formula  space group  functional  result
Ca4Cu3Sb8  P-4m2  r2SCAN+rVV10  Cu 3d PDOS per atom integrated over occupied states 9.8; occupied Cu 3d band centre relative to EF -3.37 eV; Sb 5s PDOS per atom integrated over occupied states 1.8; occupied Sb 5s band centre relative to EF -9.16 eV; Sb 5p PDOS per atom integrated over occupied states 3.9; occupied Sb 5p band centre relative to EF -2.52 eV
C13H20Br2N4Ni  P-1, no. 2  r2SCAN+rVV10  N 2p PDOS per atom integrated over occupied states 3.2; mean energy of the filled nitrogen 2p states measured from the valence band edge -5.35 eV; H 1s PDOS per atom integrated over occupied states 0.6; mean energy of the filled hydrogen 1s states measured from the valence band edge -5.22 eV; Ni 3d PDOS per atom integrated over occupied states 8.3; mean energy of the filled nickel 3d states measured from the valence band edge -2.23 eV